First-principles data

| formula | symmetry | case | functional | surface energy σ [J/m²] |
|---|---|---|---|---|
| Ca2Ta2O7 | Fd-3m | (110) surface, ending in half a plane of O over half a plane of CaTa, half a plane of O and CaTaO3 | r²SCAN | 1.39 |